Crystal  System  Functional  Remark  Core-level Re 4f binding-energy shift (relative to Re on Si's site at charge -1) [eV]
elemental silicon (Si)  interstitial Re atom (Re_i), charge +1, atom: Re with 10 Si at 2.43 to 2.74 Å, part of the defect  HSE06 ΔSCF on r2SCAN geometries  such values missed their lab check, which had only other elements; one k-point can split like atoms by about 0.3 eV; the frozen core may make Re's shifts too large  2.04